Measurements on GaS (P63/mmc) find a band gap of 2.5 eV. Within HSE06@PBE, β-GaS in P6_3/mmc, no. 194 (P63/mmc starting geometry) is found to have a theoretical band gap of 2.24 eV.

Within LAK, NbMo3Se8 in Pmm2 (-1.5% biaxial strain in the (001) plane) is found to have a theoretical band gap of 0.00 eV.